orthorhombic InMgNi (100) surface (Pnma), thickness t = 12.8 Å by PBEsol → work function Φ 4.14 eV
CaZr5N6, (010) film, about 15 Å thick ({110} on the underlying cubic axes), with As for the outermost N by LDA → work function Φ 4.70 eV
tetragonal CuGa₃Gd (100) surface (I4mm), thickness t = 6.1 Å by HSE06 → work function Φ 4.12 eV
triclinic Au₂Bi₂Ge (010) surface (P1̄), thickness t = 18.0 Å by HSE06 → work function Φ 4.11 eV
tetragonal InMg₂SnSr (100) surface (I4mm), thickness t = 9.3 Å by HSE06 (remark: doubtful: the k-mesh, or the interpolation on it, may be too coarse) → work function Φ 3.47 eV
hexagonal AgAu₂Ca₃In₃ (101̄0) surface (P6̄2m), thickness t = 20.5 Å by r2SCAN → work function Φ 3.18 eV
La₂Pd₂Sn, (100)-oriented film, around 12 Å in thickness, indices relative to the ordered structure's axes by rev-vdW-DF2 → work function Φ 2.85 eV
monoclinic Co₄Ni (100) surface (C2/m), thickness t = 3.5 Å by vdW-DF2 → work function Φ 4.51 eV
La5P4Sb (C2/m), (100) surface, 12.4 Å film by r2SCAN → work function Φ 2.77 eV
cubic NiSSe (001) surface (P2₁3), thickness t = 11.3 Å by r2SCAN+rVV10 → work function Φ 4.98 eV
BaSrAl2 (Cmcm), (100) surface, 9.0 Å film by mBEEF → work function Φ 3.07 eV
monoclinic RuTa₅ (100) surface (C2/m), thickness t = 9.7 Å by LDA → work function Φ 4.27 eV